Crystal & Symmetry & Functional & Shear modulus μ [GPa] & Young's modulus [GPa] \\
\hline
LaHf2N3 & P63/mmc & r²SCAN & 124 & 308 \\
Na15Mg4Al7Sn4O30 & P1 & r²SCAN & 33 & 85 \\
Al1 Ce4 O16 Si3 & P$\bar{4}$m2 & r²SCAN & 58 & 156 \\
Ge1 Si1 & P3$_{1}$12 & r²SCAN & 48 & 119 \\
Li7Ag5Sc4Sn4O20 & C2/m & r²SCAN+rVV10 & 36 & 96 \\
Hf3 Hg2 N2 & R$\bar{3}$m & r²SCAN & 63 & 166 \\
Ca1 Hg2 Pd9 & I4/mmm & r²SCAN & 31 & 87 \\
Sb3 Si1 Ti5 & Cmcm & r²SCAN & 56 & 145 \\
N6 Ta1 Y5 & C2/c & r²SCAN & 142 & 342 \\
As1 Pd1 Te2 Ti2 & R$\bar{3}$m & r²SCAN & 32 & 87 \\
Cs1 Ir2 Pr3 Ru6 Sb2 Si6 & P$\bar{4}$m2 & r²SCAN & 55 & 136 \\
FeTi3TaO10 & C2/m & r²SCAN+U & 59 & 160 \\